DFT results

compound; system; theory; remark; energy relative to the polar orthorhombic Pca2_1 phase [meV per formula unit]
ZrO2 (tetragonal, P42/nmc) with [Al] = 6.25% of cation sites, compensating [V_O] = 1.56% of O sites and the dopants filling consecutive cation planes normal to the FE-phase b axis one by one; Zr30Al2O63 supercell, cell shape and volume relaxed to zero stress; r2SCAN+rVV10; this method missed its lab check; -24.6